DFT results

compound; case; functional; remark; result
hydroxylated wurtzite ZnO(0001) (5.6 bridging OH/nm²); "surface Zn atom (bonded to 3 O, and to N of the adsorbate; 0.7 Å below the adsorbate-free surface's top heavy atom) beside the adsorbed product of the step O-H* + Hf(NMe2)4 → O-Hf(NMe2)3* + HNMe2, θ = 0.92 nm⁻²"; r2SCAN ΔSCF on r2SCAN+rVV10 geometries; "its lab check passed, but had no case like this; the slab has an unscreened polarization field; the slab's own field lowers the top's lines by roughly 0.2 eV against the substrate's; the product may have lower forms"; "Zn 2p3/2 chemical shift referenced to the substrate's own Zn 2p3/2 line 0.03 eV; initial-state part of BE(Zn 2p3/2) − BE(substrate Zn 2p3/2) -0.29 eV"
amorphous InGaZnO4 bearing 6.9 OH groups per square nanometer; "surface Zn atom (bonded to 4 O, and to O of the adsorbate; 2.4 Å below the adsorbate-free surface's top heavy atom) beside the adsorbed product of the step O-AlCl2* + H2O → O-AlCl(OH)* + HCl (earlier: AlCl3 monomer binds at O-H and loses Cl as HCl), θ = 0.86 nm⁻²"; r2SCAN ΔSCF on r2SCAN+rVV10 geometries; "its lab check passed, but had no case like this; one small patch, and a learned potential made the glass; the surface is metastable, as it has a lower form; the product may have lower forms"; "Zn 2p3/2 chemical shift referenced to the substrate's own Zn 2p3/2 line -0.10 eV; initial-state part of BE(Zn 2p3/2) − BE(substrate Zn 2p3/2) -0.46 eV; final-state term of ΔE_B(Zn 2p3/2) relative to the substrate peak 0.36 eV"